First-principles data

DFT-HSE06 gives Rh on Ga's site in InGaZnO4 (P2/m) (with its cations ordered, in its lowest form at each charge) (remark: the supercell may bias an open shell's anisotropy; not checked against measurements) an ε(+2/+1) − E_VBM at ΔV/V = -1.5% (hydrostatic) of 0.566 eV, an ε(+2/+1) − E_VBM at ΔV/V = +1.5% (hydrostatic) of 0.665 eV, a CTL (+2/+1) referenced to the valence band edge, -2% in-plane biaxial strain on (001) of 0.677 eV, a CTL (+2/+1) referenced to the valence band edge, +2% in-plane biaxial strain on (001) of 0.598 eV, a (+2/+1) charge transition level above the VBM at -1% strain under uniaxial stress along [100] of 0.576 eV and a (+2/+1) charge transition level above the VBM at +1% strain under uniaxial stress along [100] of 0.658 eV.

PBEsol ΔSCF on r2SCAN+rVV10 geometries predicts that an Al atom (bonded to 3 C, and to O of the surface) of intact adsorbed Al2Me6 on α-cristobalite SiO₂(101) slab with single (Q3) silanols at a coverage of 4.9 nm⁻² (surface coverage 0.61 nm⁻²) (remark: not checked against measurements; partly dissociated, with a bond stretched by over 18%) has a core-level Al 2p3/2 binding-energy shift (relative to Al bonded to 4 C in gaseous Al2Me6) of -0.52 eV.